Y3N2 [R-3m], (11-20) surface, 3.5 Å film by GAM → calculated band gap E_g 0.0 eV
N3 Ta1 W2 [P3m1], C_N defect (site 3 of 6), 1 in 24 by LDA (remark: doubtful: it includes the strain energy of another functional's geometry) → substitutional energy 2.4 eV
Br2 Cl2 Fr1 K2 Rb1 [P2/m] by r2SCAN → θ_D^el 147.8 K
(1 0 0) Cu2 Si2 Y1 surface [I4/mmm], 5.9 Å film by r2SCAN+SOC → DOS near E_F (about ±0.2 eV) 0.508 states/eV per atom